First-principles data

We ran r²SCAN+rVV10 on Pb3Sn2SeTe4 (I4mm, #107) (+1.2% [100] uniaxial strain) and found that its atomic volume is 32 Å³ per atom.
When VTa intermetallic (Cmmm, #65) (fixed VMo cell) is calculated with HISS, the mean density of states in a window of roughly ±0.2 eV centred on E_F is 1.068 states/eV per atom and the mean magnitude of the group velocity on the Fermi surface is 5.292 10⁵ m/s.
We ran HSE06 on CrB-type NbB (Cmcm) (-1.6% biaxial strain in the (001) plane) (remark: without LO-TO splitting) and found that its highest optical phonon frequency at Γ is 607 1/cm.
When AgGa2Al5 (Fmmm) is calculated with HSE06, the ΔH_f is 0.0 eV/atom.